HSE06 gives B at the Si position in 3C-silicon carbide (3C polytype, charge 0, spin 1/2, about C3v symmetry, nucleus: C with 1 B at 1.65 Å and 3 Si at 1.91 Å, 3.12 Å from the atom with the most spin, mean of 3 alike) an isotropic ¹³C hyperfine coupling a of 8.48 MHz, an axial ¹³C hyperfine coupling b (A∥ = a + 2b) of 3.78 MHz, a net spin on the atom (in its Voronoi cell) of 0.033 electrons, a net s spin on the atom (in its PAW sphere) of 0.002 electrons and a net p spin on the atom (in its PAW sphere) of 0.019 electrons.